LaNaOSe in P4/nmm, tetragonal by PBEsol → average volume per atom 20.7 A^3/atom
Hg₅Se₄Te in R3m, rhombohedral by PBEsol → lowest zone-center optical phonon frequency (negative if imaginary) 15.85 cm^-1